Mg<sub>2</sub>Co<sub>3</sub>Ga in R-3m, no. 166 / r²SCAN+rVV10 / net magnetization: 0.70 μB/atom
Ta<sub>5</sub>Co in C2/m, no. 12 / GGA-PBEsol / lowest zone-centre optic mode frequency (negative when imaginary): 107.5 cm^-1
NbSe (niobium monoselenide) in P6<sub>3</sub>/mmc, no. 194 / rMS-RPBEl / density of states within about 0.2 eV of the Fermi energy: 0.732 states/eV per atom / mean magnitude of the group velocity on the Fermi surface: 5.080 10⁵ m/s
VMoGe<sub>4</sub> in C2/m, no. 12 / HISS (remark: without LO-TO splitting) / maximum zone-center phonon frequency (no LO-TO splitting): 310 cm^-1
barium monoferrite (BaFe<sub>2</sub>S<sub>4</sub>) / r²SCAN / maximum spin magnetic moment on a single atom: 3.243 μ_B
LaHS<sub>2</sub> in P2<sub>1</sub>/m, no. 11, [100] axis strained uniaxially by -2% / GGA-PBEsol (remark: without LO-TO splitting) / maximum zone-center phonon frequency (no LO-TO splitting): 2557 cm^-1
ZrRhPdAg in Pmmm, no. 47 / TPSS / density of states within about 0.2 eV of the Fermi energy: 0.214 states/eV per atom / mean magnitude of the group velocity on the Fermi surface: 3.925 10⁵ m/s
ScFBrI in R3m, no. 160 / rVV10 / cell volume per atom: 23.6 Å³ per atom